Formula	Space group	System	Functional	Remark	Metastable (2+/+) defect level above the top of the valence band [eV]	Metastable (2+/+) defect level below the bottom of the conduction band [eV]	Metastable (+/0) defect level above the top of the valence band [eV]	Metastable donor ionization energy (+/0) [eV]	Metastable acceptor ionization energy (0/−) [eV]	Metastable (0/−) defect level below the bottom of the conduction band [eV]
monoclinic HfO2	P21/c	interstitial H next to interstitial N	HSE06 hybrid DFT	H_i–N_i can rearrange into a lower defect	2.37	3.31	1.77	3.91	3.85	1.83